Simulation summary

- Mo(CH$_2$CHCH$_2$)$_4$ + Zn(C$_2$H$_5$)$_2$ → Mo(CH$_2$CHCH$_2$)$_3$(C$_2$H$_5$) + Zn(CH$_2$CHCH$_2$)(C$_2$H$_5$) (gas-phase ligand exchange): ωB97X-D3(BJ) r(Mo–C) of the reacting bond in the first reactant 2.29 Å, Mayer bond order in reactant 1 of the Mo–C bond involved in the reaction 1.93, Mo partial charge in the first reactant (Hirshfeld scheme) 0.48 e, bond distance d(Zn–C) (reactant 2, reacting bond) 1.96 Å, MBO of the reacting Zn–C bond in reactant 2 0.97, Hirshfeld atomic charge q(Zn) in the second reactant 0.48 e
- transition state of the gas-phase protolysis MoHCp(CO)3 + HCOOH → MoH(HCOO)(CO)3 + CpH, singlet path: ωB97X-D3(BJ) Mo-C distance (breaking bond) 2.36 Å, MBO(Mo–C) for the breaking bond 0.99, H-O distance (breaking bond) 1.31 Å, MBO(H–O) for the breaking bond 0.37, length of the developing molybdenum–oxygen bond 2.21 Å, Mayer bond order of the developing molybdenum–oxygen bond 0.42